DFT results

At the r²SCAN level, ZnIr4B3 (space group Pmmm) shows a 5d orbital population per Ir atom (occupied states) of 7.9, a band center ε_5d − E_F of occupied Ir states of -3.95 eV, a 3d orbital population per Zn atom (occupied states) of 10, a band center ε_3d − E_F of occupied Zn states of -7.58 eV, a 2p orbital population per B atom (occupied states) of 2.5 and a band center ε_2p − E_F of occupied B states of -5.45 eV.
According to r²SCAN, NiCoTiSc (space group F-43m) has a 3d orbital population per Ni atom (occupied states) of 8.8 and a band center ε_3d − E_F of occupied Ni states of -2.71 eV.
According to r²SCAN, Ga8InZn2 (space group Cm) has a 4s orbital population per Ga atom (occupied states) of 1.2, a band center ε_4s − E_F of occupied Ga states of -6.19 eV, a 4p orbital population per Ga atom (occupied states) of 2.1 and a band center ε_4p − E_F of occupied Ga states of -3.93 eV.
At the r²SCAN level, Hf3Co2Ga4 (space group P-6) shows a 5d orbital population per Hf atom (occupied states) of 3.0, a band center ε_5d − E_F of occupied Hf states of -2.33 eV, a 3d orbital population per Co atom (occupied states) of 7.9, a band center ε_3d − E_F of occupied Co states of -1.64 eV, a 4s orbital population per Ga atom (occupied states) of 1.0 and a band center ε_4s − E_F of occupied Ga states of -7.10 eV.
At the r2SCAN+rVV10 level, SnMgCs2S4 (space group I-4) shows a 5p orbital population per Cs atom (occupied states) of 6.0, a normalized first moment of the occupied Cs 5p projected density of states about the VBM of -7.16 eV, a 5s orbital population per Sn atom (occupied states) of 1.1, a normalized first moment of the occupied Sn 5s projected density of states about the VBM of -7.69 eV, a 5p orbital population per Sn atom (occupied states) of 2.0 and a 3p orbital population per S atom (occupied states) of 5.1.
According to r²SCAN, PtRhSrGe2 (space group I-4m2) has a 4p orbital population per Ge atom (occupied states) of 3.0 and a band center ε_4p − E_F of occupied Ge states of -3.79 eV.
According to r2SCAN+rVV10, FrTlS (space group Pnma) has a 6s orbital population per Tl atom (occupied states) of 1.7, a normalized first moment of the occupied Tl 6s projected density of states about the VBM of -4.67 eV, a 6p orbital population per Tl atom (occupied states) of 1.3, a 3p orbital population per S atom (occupied states) of 4.9 and a normalized first moment of the occupied S 3p projected density of states about the VBM of -1.57 eV.
At the r²SCAN level, Ga2RuMgBa (space group P4/mmm) shows a 5p orbital population per Ba atom (occupied states) of 5.9, a band center ε_5p − E_F of occupied Ba states of -14.16 eV, a 4d orbital population per Ru atom (occupied states) of 7.7, a band center ε_4d − E_F of occupied Ru states of -2.34 eV, a 4s orbital population per Ga atom (occupied states) of 1.4 and a band center ε_4s − E_F of occupied Ga states of -6.15 eV.
According to r2SCAN+rVV10, Tl3Bi2SbTe6 (space group C2/m) has a 6s orbital population per Tl atom (occupied states) of 1.9, a normalized first moment of the occupied Tl 6s projected density of states about the VBM of -5.22 eV, a 6p orbital population per Tl atom (occupied states) of 1.2, a 6s orbital population per Bi atom (occupied states) of 2.0, a normalized first moment of the occupied Bi 6s projected density of states about the VBM of -11.04 eV and a 6p orbital population per Bi atom (occupied states) of 2.6.
According to r²SCAN, PtZn3Rb2F12 (space group R-3m) has a 2p orbital population per F atom (occupied states) of 5.7 and a normalized first moment of the occupied F 2p projected density of states about the VBM of -3.74 eV.
At the r2SCAN+rVV10 level, NaBrCl3 (space group P1) shows a 4p orbital population per Br atom (occupied states) of 4.9, a normalized first moment of the occupied Br 4p projected density of states about the VBM of -2.30 eV, a 3p orbital population per Cl atom (occupied states) of 5.3 and a normalized first moment of the occupied Cl 3p projected density of states about the VBM of -2.24 eV.
According to r²SCAN, MnNiTe6 (space group R-3) has a 3d orbital population per Ni atom (occupied states) of 8.8, a band center ε_3d − E_F of occupied Ni states of -2.52 eV, a 3d orbital population per Mn atom (occupied states) of 5.6, a band center ε_3d − E_F of occupied Mn states of -3.29 eV, a 5s orbital population per Te atom (occupied states) of 1.9 and a band center ε_5s − E_F of occupied Te states of -11.55 eV.
According to r2SCAN+rVV10, PuSrH2Cl8 (space group C2/m) has a 6d orbital population per Pu atom (occupied states) of 2.2, a 5f orbital population per Pu atom (occupied states) of 4.9, a normalized first moment of the occupied Pu 5f projected density of states about the VBM of -1.09 eV, a 1s orbital population per H atom (occupied states) of 0.4, a normalized first moment of the occupied H 1s projected density of states about the VBM of -5.66 eV and a 3p orbital population per Cl atom (occupied states) of 5.4.
According to r²SCAN, BaCu2Ga (space group Pmmn) has a 5p orbital population per Ba atom (occupied states) of 6.0, a band center ε_5p − E_F of occupied Ba states of -14.10 eV, a 3d orbital population per Cu atom (occupied states) of 9.8, a band center ε_3d − E_F of occupied Cu states of -3.15 eV, a 4s orbital population per Ga atom (occupied states) of 1.5 and a band center ε_4s − E_F of occupied Ga states of -6.54 eV.
At the r²SCAN level, Sn2InZr (space group P4/mmm) shows a 5s orbital population per Sn atom (occupied states) of 1.4, a band center ε_5s − E_F of occupied Sn states of -7.13 eV, a 5p orbital population per Sn atom (occupied states) of 2.6 and a band center ε_5p − E_F of occupied Sn states of -2.97 eV.
According to r²SCAN, Th2O9P2 (space group Cmce) has a 6d orbital population per Th atom (occupied states) of 1.3, a normalized first moment of the occupied Th 6d projected density of states about the VBM of -2.97 eV, a 5f orbital population per Th atom (occupied states) of 0.6, a normalized first moment of the occupied Th 5f projected density of states about the VBM of -1.68 eV, a 3p orbital population per P atom (occupied states) of 1.0 and a normalized first moment of the occupied P 3p projected density of states about the VBM of -4.85 eV.
According to r²SCAN, Cu2MgSr2 (space group Immm) has a 3d orbital population per Cu atom (occupied states) of 9.9 and a band center ε_3d − E_F of occupied Cu states of -2.85 eV.
According to r²SCAN, MgHfO3 (space group R3c) has a 5d orbital population per Hf atom (occupied states) of 1.7, a normalized first moment of the occupied Hf 5d projected density of states about the VBM of -2.81 eV, a 2p orbital population per O atom (occupied states) of 5.1 and a normalized first moment of the occupied O 2p projected density of states about the VBM of -1.69 eV.
According to r²SCAN, LaNi2PtB (space group Imma) has a 5d orbital population per La atom (occupied states) of 2.1, a band center ε_5d − E_F of occupied La states of -2.77 eV, a 4f orbital population per La atom (occupied states) of 0.2, a band center ε_4f − E_F of occupied La states of -2.16 eV, a 3d orbital population per Ni atom (occupied states) of 8.8 and a band center ε_3d − E_F of occupied Ni states of -2.04 eV.
According to r²SCAN, ZrHfSc2 (space group Pmm2) has a 3d orbital population per Sc atom (occupied states) of 1.8, a band center ε_3d − E_F of occupied Sc states of -1.07 eV, a 5d orbital population per Hf atom (occupied states) of 3.1, a band center ε_5d − E_F of occupied Hf states of -1.31 eV, a 4d orbital population per Zr atom (occupied states) of 3.2 and a band center ε_4d − E_F of occupied Zr states of -1.30 eV.
According to r²SCAN, Mo2Ni (space group I4/mmm) has a 4d orbital population per Mo atom (occupied states) of 5.2, a band center ε_4d − E_F of occupied Mo states of -3.01 eV, a 3d orbital population per Ni atom (occupied states) of 8.8 and a band center ε_3d − E_F of occupied Ni states of -2.39 eV.
At the r²SCAN level, Pd3MgY3 (space group Cmcm) shows a 4d orbital population per Y atom (occupied states) of 2.0, a band center ε_4d − E_F of occupied Y states of -2.23 eV, a 4d orbital population per Pd atom (occupied states) of 9.3 and a band center ε_4d − E_F of occupied Pd states of -3.57 eV.
According to r²SCAN, Pt6PdNi5 (space group Cmmm) has a 3d orbital population per Ni atom (occupied states) of 8.7, a band center ε_3d − E_F of occupied Ni states of -2.10 eV, a 4d orbital population per Pd atom (occupied states) of 9.3, a band center ε_4d − E_F of occupied Pd states of -3.10 eV, a 5d orbital population per Pt atom (occupied states) of 9.0 and a band center ε_5d − E_F of occupied Pt states of -3.61 eV.
At the r²SCAN level, Ru2Y3 (space group P6_3/m) shows a 4d orbital population per Y atom (occupied states) of 1.9, a band center ε_4d − E_F of occupied Y states of -1.84 eV, a 4d orbital population per Ru atom (occupied states) of 7.5 and a band center ε_4d − E_F of occupied Ru states of -1.98 eV.
At the r²SCAN level, IrBa3TlO6 (space group R-3c) shows a 5d orbital population per Ir atom (occupied states) of 6.9, a normalized first moment of the occupied Ir 5d projected density of states about the VBM of -2.74 eV, a 2p orbital population per O atom (occupied states) of 5.0 and a normalized first moment of the occupied O 2p projected density of states about the VBM of -3.49 eV.
According to r2SCAN+rVV10, U3Tl2CsSe8 (space group Cm) has a 5p orbital population per Cs atom (occupied states) of 6.0, a band center ε_5p − E_F of occupied Cs states of -8.55 eV, a 6s orbital population per Tl atom (occupied states) of 1.9, a band center ε_6s − E_F of occupied Tl states of -4.89 eV, a 6p orbital population per Tl atom (occupied states) of 1.0 and a 6d orbital population per U atom (occupied states) of 2.4.
At the r²SCAN level, SrKBO3 (space group P6_3/mmc) shows a 3p orbital population per K atom (occupied states) of 6.0, a normalized first moment of the occupied K 3p projected density of states about the VBM of -12.66 eV, a 2p orbital population per B atom (occupied states) of 1.1, a normalized first moment of the occupied B 2p projected density of states about the VBM of -4.08 eV, a 2p orbital population per O atom (occupied states) of 5.1 and a normalized first moment of the occupied O 2p projected density of states about the VBM of -2.47 eV.
According to r2SCAN+U, BaMgCo2F8 (space group P-1) has a 5p orbital population per Ba atom (occupied states) of 5.9, a normalized first moment of the occupied Ba 5p projected density of states about the VBM of -10.41 eV, a 3d orbital population per Co atom (occupied states) of 7.1, a normalized first moment of the occupied Co 3d projected density of states about the VBM of -2.23 eV, a 2p orbital population per F atom (occupied states) of 5.8 and a normalized first moment of the occupied F 2p projected density of states about the VBM of -3.52 eV.
At the r2SCAN+rVV10 level, NpNaCsTe3 (space group P2_1/m) shows a 5p orbital population per Cs atom (occupied states) of 6.0, a normalized first moment of the occupied Cs 5p projected density of states about the VBM of -8.19 eV, a 6d orbital population per Np atom (occupied states) of 2.3, a 5f orbital population per Np atom (occupied states) of 4.0, a normalized first moment of the occupied Np 5f projected density of states about the VBM of -0.85 eV and a 5s orbital population per Te atom (occupied states) of 1.7.
At the r²SCAN level, PtRh3La2 (space group R-3m) shows a 5d orbital population per Pt atom (occupied states) of 8.8 and a band center ε_5d − E_F of occupied Pt states of -3.70 eV.
According to r²SCAN, RhNi15Ge4 (space group P4/mmm) has a 3d orbital population per Ni atom (occupied states) of 8.8, a band center ε_3d − E_F of occupied Ni states of -2.13 eV, a 4d orbital population per Rh atom (occupied states) of 8.3, a band center ε_4d − E_F of occupied Rh states of -3.32 eV, a 4s orbital population per Ge atom (occupied states) of 1.5 and a band center ε_4s − E_F of occupied Ge states of -9.90 eV.
According to r²SCAN, MgZr8 (space group I4/mmm) has a 4d orbital population per Zr atom (occupied states) of 3.2 and a band center ε_4d − E_F of occupied Zr states of -1.34 eV.